Sc2Ni3Zn (space group P63/mmc) was studied in PET-OMat-S (machine-learned potential), where its lowest optical phonon at the zone centre (negative if imaginary) equals 81.00 cm⁻¹.

Within PBEsol, Ti8Al (space group I4/mmm, no. 139) is found to have a lowest optical phonon at the zone centre (negative if imaginary) of 132.6 cm⁻¹.

Within PBEsol, Y2Pt6Al (space group C2/m, no. 12) is found to have a lowest optical phonon at the zone centre (negative if imaginary) of 54.87 cm⁻¹.

Fe3Al2Ge (space group P6_3/mmc, no. 194) was studied in SevenNet-0 (machine-learned potential), where its lowest optical phonon at the zone centre (negative if imaginary) equals 83.07 cm⁻¹.

Within PBEsol, SrB2C2 (space group I4/mcm) is found to have a lowest optical phonon at the zone centre (negative if imaginary) of 143.5 cm⁻¹.

Within PET-OMAD-S+D3(BJ) (machine-learned potential), RhSnTe (space group P2_1/c, no. 14) is found to have a lowest optical phonon at the zone centre (negative if imaginary) of 61.72 cm⁻¹.

YZr2N3 (space group P-3m1, no. 164) was studied in PBEsol, where its lowest optical phonon at the zone centre (negative if imaginary) equals 144.2 cm⁻¹.

Within r²SCAN, Ta3TiC3Si (space group Cm) is found to have a lowest optical phonon at the zone centre (negative if imaginary) of 113.6 cm⁻¹.

Cd4ZnSeTe4 (space group R3m, no. 160) was studied in PBEsol, where its lowest optical phonon at the zone centre (negative if imaginary) equals 22.12 cm⁻¹.

Within PET-MAD-S 1.6 (machine-learned potential), Ti4NbGe3 (space group I4/mcm, no. 140) is found to have a lowest optical phonon at the zone centre (negative if imaginary) of 100.8 cm⁻¹.

PbSn2S2Se (space group Cmc2_1, no. 36) was studied in PET-MAD-S 1.6 (machine-learned potential), where its lowest optical phonon at the zone centre (negative if imaginary) equals 17.75 cm⁻¹.

Ag3BrI2 (space group Imm2) was studied in PBEsol, where its lowest optical phonon at the zone centre (negative if imaginary) equals 23.02 cm⁻¹.